| formula | system | theory | remark | initial-state Zn 1s binding energy relative to the average for zinc in the defect-free film [eV] | Zn 1s BE shift (initial state only, same atom, defective minus pristine) [eV] |
|---|---|---|---|---|---|
| low-density amorphous structure of InGaZnO4 at 5.24 grams per cubic centimetre | Zn atom (bonded to 5 O; 2.49 Å from the defect) at interstitial H (charge +1; as a hydroxyl; nearest metals Ga at 2.4 Å, Zn at 2.5 Å, In at 2.9 Å, Zn at 2.9 Å and Zn at 3.0 Å) | r²SCAN | not checked against measurements; a learned potential made the glass; includes a lasting rearrangement of the glass; without the cell's charged background, about 0.2 eV higher per unit of positive charge; with the core hole its sign may differ | 0.48 | 0.10 |